crystal, space group, case, theory, remark, IP [eV]
Mg2TaN3(110), "C2/c, #15", film thickness 14.9 Å, r2SCAN meta-GGA, -, 4.40
In5AsSb4(100), "I-4, #82", film thickness 10.2 Å, HSE06 hybrid DFT, "doubtful: the cells may differ in a second way, such as a distortion that only some of them made, so their differences needn't come from the stated change", 5.06
Hg5SeTe4, Cm, "(010) surface, 6.8 Å film", r2SCAN meta-GGA, -, 5.16
CaPS3, -, sheet, HISS, -, 8.05
tin sesquiselenide (Sn2Se3), "R-3c, #167", "(0001) face, film thickness 13.0 Å", r²SCAN+D3(BJ), -, 5.04
K5AuP2(11-20), "R-3m, #166", film thickness 13.9 Å, mBEEF, -, 2.51
MgZn3S4(010), "Cm, #8", film thickness 5.8 Å, r²SCAN+D3(BJ), -, 6.44
MnNiF6(11-20), "R-3, #148", film thickness 9.9 Å, HSE06 hybrid DFT, -, 9.10
CdHg2Se2Te, Cmc21, "(100) surface, 13.2 Å film", r2SCAN meta-GGA, -, 5.55
InSb2Se, P-1, "(010) surface, 13.9 Å film", MS-PBEl, -, 4.79
zinc diarsenide (ZnAs2), "P43212, #96", "(001) face, film thickness 14.5 Å", DFT (PBEsol), -, 4.75
CsNaPH(11-20), "P3m1, #156", film thickness 15.2 Å, HSE06 hybrid DFT, -, 3.24
MgCd3Zn2S6, -, "(10-10) surface slab, ~12 Å slab cut parallel to {11-20} of the hexagonal parent structure, with Se occupying the outermost S sites", HSE06 hybrid DFT, -, 6.78
SrCuTaS4(110), "P21/m, #11", film thickness 9.2 Å, MGGAC, -, 5.77
Ga2AlSb3(100), "Cmc21, #36", film thickness 13.0 Å, HSEsol, -, 5.11
Ge2STe, -, sheet, HSE06 hybrid DFT, doubtful, 4.40